Task: estimate the B2GP-PLYP-D3(BJ)//ωB97X-D3(BJ) result for e + TiF₄(C₂H₄) → C₂H₄ + TiF₄+ + 2e (dissociative ionization, gas phase) (remark: not checked against measurements).
Answer: thermochemical threshold energy at 0 K 14.56 eV

Q: What does RPBE give for the Σ35 (513)[11-2] symmetric tilt grain boundary in fcc Au (remark: the same calculation in r2SCAN missed its lab check)?
A: The grain boundary energy is 0.320 J/m².

Task: estimate the RPBE//rev-vdW-DF2 result for the loss of one Cl atom from adsorbed ZnCl₂ to the Rh(111) surface, leaving ZnCl* and Cl*, at a zinc precoverage of 11.9 atoms per nm² (in-plane cell area 1.01 nm²) (remark: the surface itself rearranges).
Answer: energy of the transition state relative to the gas-phase reactant -1.73 eV

Q: What does ωB97M-V//ωB97X-D3(BJ) give for gaseous Ga(GeH3)Cl2 (name: dichloro(germyl)gallium)?
A: The root-mean-square radius of the extra electron's orbital in the relaxed anion is 2.2 Å.

Q: What does DD-RSH-CAM give for the Alᵢ defect in MgO?
A: The distance from the Al atom to its nearest neighbour, O (charge +3) is 1.70 Å, the distance from the Al atom to its nearest neighbour, O (charge +2) is 1.74 Å and the distance from the Al atom to its nearest neighbour, O (charge +1) is 1.78 Å.

Task: estimate the LAK on r²SCAN+rVV10 geometries result for 2H-MoS₂ (P63/mmc) containing 2.3×10²¹ cm⁻³ substitutional Ta_Mo defects (12.5% of Mo sites) (layered bulk crystal, periodic neutral dopants, pristine r2SCAN+rVV10 cell, no SOC) (remark: the same calculation in HSE06 missed its lab check).
Answer: optical effective mass along c (undoped host with as many holes in rigid bands) 1.14 m_e and optical effective mass perpendicular to c (undoped host with as many holes in rigid bands) 0.899 m_e

Task: estimate the PBEsol result for La-substituted wurtzite AlN (8.33% cation-site substitution) (σ = 0, single SQS configuration, Al₄₄La₄N₄₈) (remark: the same calculation in HSE06 missed its lab check).
Answer: theoretical band gap (counting any defect levels) 2.77 eV

Task: estimate the HSE06-D3(BJ)//r²SCAN+rVV10 with a ωB97M-V cluster correction result for the etch step (*Si)SiF3 + HCl(g) → *SiH + SiClF3(g) (HCl breaking the last Si-Si back bond; once the site has reacted with 2 F2) on silicon (100) surface in the 2×1 reconstruction with one fluorine atom at each end of every dimer (simulation cell of 1.18 nm²) (remark: not checked against measurements; may include the relief of strain in an etched pit).
Answer: reaction energy (from the separated reactants to the separated products) -1.08 eV, reaction energy (from the separated reactants to the adsorbed products, before desorption) -1.47 eV and desorption energy of the gaseous product 0.40 eV

Q: What does r²SCAN give for the Niᵢ defect in Ge (electrically neutral)?
A: The distance from Ni to Ge (the 6 nearest Ge) is 2.41 Å.

Task: estimate the r²SCAN+rVV10 result for a C atom (in C5H4N; bonded to H, N and C) of reacted pyridine (split into C5H4N (on Ir and O) and H (on Ir)) on Ir(111), with a quarter layer of O in fcc hollows (2×2) (coverage 0.98 per nm²) (remark: other products may be lower).
Answer: bond length C-H 1.08 Å, bond length C-N 1.36 Å, bond length C-C 1.37 Å and height above the adsorbate-free surface's top heavy atom 1.7 Å

Q: What does DD-RSH-CAM give for the Gd_Ga defect in α-Ga₂O₃?
A: The lowest stable charge is 0.00 e.

Task: estimate the PBEsol ΔSCF on r²SCAN+rVV10 geometries result for a Cl atom (bonded to Al of the surface) of reacted MoO2Cl2 (split into ClMoO2 (on Al and N) and Cl (on Al)) on clean AlN(101̄0) (at a coverage of 1.08/nm²) (remark: its lab check passed, but had no case like this; other products may be lower).
Answer: core-level Cl 2p3/2 binding energy (from the vacuum level of the adsorbate-free surface, calibrated to one measured line) 202.87 eV

Q: What does r²SCAN+rVV10 give for O on N's site beside a vacancy of N in free-standing monolayer h-BN (remark: the conduction band edge is a weakly bound state; such values missed their lab check)?
A: The transition level below conduction band (+2/+1) is 5.72 eV, the transition level below conduction band (+1/0) is 4.45 eV and the transition level below conduction band (0/-1) is 1.42 eV.

Task: estimate the PBE0-D3(BJ)//ωB97X-D3(BJ) result for the gas-phase dissociation CuCl(py) → Cu(py) + Cl (py: pyridine) (remark: not checked against measurements).
Answer: bond dissociation energy at 0 K 4.96 eV

Task: estimate the r²SCAN+SOC + Boltzmann transport with a constant relaxation time result for YRu₂Si₂ (I4/mmm) (r²SCAN geometry) (remark: the same calculation in r2SCAN missed its lab check on Hall coefficients for a constant mean free path).
Answer: ordinary weak-field Hall coefficient at 295 K (negative if electron-like) (field along a) 2.50 ×10⁻¹⁰ m³/C, ordinary weak-field Hall coefficient at 295 K (negative if electron-like) (field along c) 1.29 ×10⁻¹⁰ m³/C and ordinary weak-field Hall coefficient at 295 K (negative if electron-like) (averaged over directions) 2.09 ×10⁻¹⁰ m³/C

Task: estimate the RPBE//rev-vdW-DF2 result for TiCl₂ (R3m) (remark: not checked against measurements).
Answer: harmonic enthalpy of formation at 298 K (from solid Ti and Cl2 gas at 1 bar) -1.376 eV/atom

Q: What does r²SCAN+rVV10 give for N,N'-diisopropylformamidine adsorbed on hydroxylated α-Al2O3(0001), with 15.3 bridging OH per nm² (molecular adsorption, coverage 0.73 nm⁻²) (remark: not checked against measurements)?
A: The adsorption energy (negative if bound) is -1.05 eV.

Q: What does RPBE give for an isolated Ir adatom on Co(0001) under 1.5% biaxial compressive strain?
A: The distance to the nearest Co atom (at its lowest site) is 2.35 Å, the height above the clean surface's outermost atom (at its lowest site) is 1.86 Å, the Bader charge (at its lowest site) is -0.43 e, the magnitude of its Hirshfeld spin moment (at its lowest site) is 1.44 μB and the energy in the hcp hollow less that in the fcc hollow is -0.102 eV.

Task: estimate the PBEsol ΔSCF on HSE06 geometries result for an O atom (bonded to 2 Si at 1.62 to 1.69 Å with an angle of 140°; 3.4 Å from the defect's centre; 1.0 Å into the amorphous SiO2 from the Si/SiO2 interface at the channel's upper face) at a Si dangling bond (backed by three Si) (charge -1; 0.2 Å into the Si from the Si/SiO2 interface at the channel's upper face) in a stack of HfO₂/SiO₂/Si(001) (remark: atoms' shifts narrowly missed their lab check; one small model of the interface).
Answer: core-level O 1s binding-energy shift (relative to the mean line inside the amorphous SiO2 on the channel's upper face without the defect) -1.09 eV, initial-state part of the O 1s shift (relative to the mean line inside the amorphous SiO2 on the channel's upper face without the defect) -0.37 eV and final-state (screening) part of the O 1s shift (relative to the mean line inside the amorphous SiO2 on the channel's upper face without the defect) -0.72 eV

Q: What does LDA give for Hf₀.₅Zr₀.₅O₂ in the polar orthorhombic Pca2_1 structure doped with Si at 6.25% of cation sites and containing uncompensated O vacancies at 1.56% of O sites (fully relaxed, one Hf₁₅Zr₁₅Si₂O₆₃ special quasirandom structure (SQS), single-domain, x_1 along the long axis and x_3 along P, with P referenced to fluorite) (remark: not checked against measurements)?
A: The elastic constant C11 is 344 GPa, the elastic constant C22 is 393 GPa, the elastic constant C33 is 401 GPa, the elastic constant C23 is 146 GPa, the elastic constant C13 is 123 GPa and the elastic constant C12 is 143 GPa.

Task: estimate the PBEsol ΔSCF on r²SCAN geometries result for the P_Si-Hᵢ associate in 4H-SiC (4H polytype, charge 0, on the Si site with 4 C at 1.89 to 1.90 Å, atom: P with 1 H at 1.58 Å and 4 C at 1.84 to 1.98 Å, part of the defect) (remark: such values missed their lab check, which had only other elements).
Answer: core-level P 2p binding-energy shift (relative to P on Si's site at charge +1) -0.81 eV

Task: estimate the r²SCAN+rVV10 result for the reaction O-H* + O-HfCl3* → (O)2HfCl2* + HCl (later ligand exchange; following O-H* + HfCl4 → O-HfCl3* + HCl; the grafted Hf is bonded to two O and one OH of the surface) on hydroxylated monoclinic HfO₂(1̄11) surface with terminal and bridging OH densities of 2.3 and 2.3 nm⁻², respectively (A = 1.31 nm² per surface cell) (remark: this method missed its lab check on barriers).
Answer: activation barrier 1.55 eV, reverse barrier (from the adsorbed products) 0.02 eV and overall barrier (largest rise from any state to a later one, desorption included) 2.13 eV

Q: What does r²SCAN+rVV10//rev-vdW-DF2 give for SiI* + H* → HI* + Si* on an Si-terminated Mo₅Si₃(110) slab (remark: the same calculation in rev-vdW-DF2 missed its lab check)?
A: The activation barrier from the separately adsorbed reactants is 2.11 eV.

Q: What does PBE0-D3(BJ)/SMD//B3LYP-D4 give for the process SiF₂(SiH₃)₂ + S(O)₂(OH)(OOH) → SiF₂(SiH₃)(OSiH₃) + H₂SO₄ in the aqueous phase (pure water as a continuum only, non-dissociated solutes at 1 mol/L) (remark: checked against only a few measurements)?
A: The Gibbs energy of reaction at 25 °C is -545.6 kJ/mol.